Task: estimate the r2SCAN result for Cu₃BeS₄ (I4̄2m, no. 121).
Answer: density 4.13 g/cm³, energy above competing phases 46 meV/atom, cohesive energy 3.88 eV/atom and states at Fermi level 0.53 per eV per atom